LiMn2S4 [Fd-3m], -1.5% uniaxial strain along [110]; PBE; maximum spin magnetic moment on a single atom: 2.456 μB; strain energy: 0.856 meV per atom; uniaxial normal stress (compression negative): -1.128 GPa
monoclinic copper indium aluminum oxide (Cu<sub>3</sub>In<sub>2</sub>AlO<sub>6</sub>) [C2/m, #12], +1% biaxial strain in the (001) plane; PBEsol; CBM effective mass: 0.50 m_0